Simulation summary

Ag3Cu2(10-11) slab (R-3m, #166), d_slab = 12.0 Å
functional: PBEsol
surface energy: 1.20 J/m²

Sc6IrCo5(0 1 0) slab (Cmmm, #65), d_slab = 6.6 Å
functional: r²SCAN
work function: 4.08 eV